Computed values

[HSE] orthorhombic Zr3CoGe2 (Pnma, no. 62), (100)-oriented surface, 5.3 Å thin film: calculated band gap = 0.0 eV
[r²SCAN] tetragonal RhPt12In3 (P4/mmm, no. 123), neutral Rh-on-In antisite defect (site 2 of 2), 32-atom supercell: mean outward shift of the defect site's first shell of neighbours = -0.031 Å, largest shift of a host atom = 0.096 Å
[r2SCAN+D3(BJ)-ATM] Hf4ZrSe6Te4 (P3m1), neutral O interstitial, 45-atom cell: density of states within about 0.4 eV of the Fermi level = 0.163 states/eV per atom
[r2SCAN+SOC] monoclinic Pt2Ag3 (P2/m, no. 10), neutral Pt monovacancy (next to 10 Ag and 2 Pt), supercell of 40 atoms, under silver-rich conditions (remark: doubtful: it includes the strain energy of another functional's geometry): formation energy = 0.9 eV
[HSE] monoclinic Pt6Ni5Al (C2/m, no. 12): density of states within about 0.4 eV of the Fermi level = 0.269 states/eV per atom, spin polarisation near the Fermi level = -27.46 %, largest spin moment on one atom = 1.370 μB
[PET-OMAD-S (machine-learned potential)] monoclinic In5N2PAs2 (Cm, no. 8), Sb dopant on an As site, 1 out of 6: substitution energy = 0.7 eV
[HSE06+D3] monoclinic SnZrBr6 (C2/m, no. 12), free-standing 2D crystal, thickness of 2 layers: cleavage energy = 0.1 J/m²
[GGA-PBEsol] tetragonal Sc5MnCu4 (P4/mmm, no. 123), (101)-oriented surface, 12.5 Å thin film: work function = 3.5 eV